Simulation summary

hybrid DFT (HSE06) run on α-quartz silica, As(Si)–B(Si) pair, charge +1, spin 1/2, about C1 symmetry, nucleus: O with 2 Si at 1.61 to 1.63 Å, 4.72 Å from the atom with the most spin (remark: HSE06, which gave the structure, may spread the hole too far) finished: net p spin on the atom (in its PAW sphere) = 0.009 electrons